DFT results

* Ni5Ga4Al [P4/mmm]: r²SCAN Al 3p PDOS per atom integrated over occupied states 2.4, aluminum 3p band centre (filled states only, Fermi level at zero) -4.67 eV
* Au₆Zn₅Ga [Cmmm]: r²SCAN Au 5d PDOS per atom integrated over occupied states 9.7, gold 5d band centre (filled states only, Fermi level at zero) -5.25 eV, Zn 3d PDOS per atom integrated over occupied states 10, zinc 3d band centre (filled states only, Fermi level at zero) -8.01 eV, Ga 4s PDOS per atom integrated over occupied states 1.5, gallium 4s band centre (filled states only, Fermi level at zero) -7.05 eV
* Ba₃Pd₂Ga₉ [Immm]: r²SCAN Ga 4p PDOS per atom integrated over occupied states 2.3, gallium 4p band centre (filled states only, Fermi level at zero) -3.07 eV
* Ra₂ZnGe₂O₇ [P4̄2₁m]: r²SCAN O 2p PDOS per atom integrated over occupied states 5.2, mean energy of the filled oxygen 2p states measured from the valence band edge -1.90 eV
* C₆H₁₂Cl₂GeSe₂ [Cmc2₁]: r²SCAN+rVV10 Se 4p PDOS per atom integrated over occupied states 3.9, mean energy of the filled selenium 4p states measured from the valence band edge -3.59 eV, Cl 3p PDOS per atom integrated over occupied states 5.5, mean energy of the filled chlorine 3p states measured from the valence band edge -3.44 eV
* CuUO₄ (copper(II) uranate) [P2₁/c]: r²SCAN+U Cu 3d PDOS per atom integrated over occupied states 9.1, mean energy of the filled copper 3d states measured from the valence band edge -3.39 eV, U 6d PDOS per atom integrated over occupied states 1.7, mean energy of the filled uranium 6d states measured from the valence band edge -3.57 eV, U 5f PDOS per atom integrated over occupied states 2.5, mean energy of the filled uranium 5f states measured from the valence band edge -2.12 eV
* RbPbIF₂ [Cmcm]: r²SCAN Rb 4p PDOS per atom integrated over occupied states 6.0, mean energy of the filled rubidium 4p states measured from the valence band edge -9.20 eV, Pb 6s PDOS per atom integrated over occupied states 1.9, mean energy of the filled lead 6s states measured from the valence band edge -5.98 eV, Pb 6p PDOS per atom integrated over occupied states 0.9, mean energy of the filled lead 6p states measured from the valence band edge -3.38 eV
* SrRhPdGa₂ [I4̄m2]: r²SCAN Ga 4p PDOS per atom integrated over occupied states 2.3, gallium 4p band centre (filled states only, Fermi level at zero) -2.70 eV